Simulation summary

Task: estimate the r2SCAN+rVV10 result for a surface Al atom (bonded to 3 O, and to Ru of the adsorbate; 0.5 Å above the adsorbate-free surface's top heavy atom) beside intact adsorbed RuCp2 on bare α-Al2O3(0001) (coverage 0.73 per nm²).
Answer: bond length Al-O 1.74 Å and bond length Al-Ru (to the adsorbate) 2.88 Å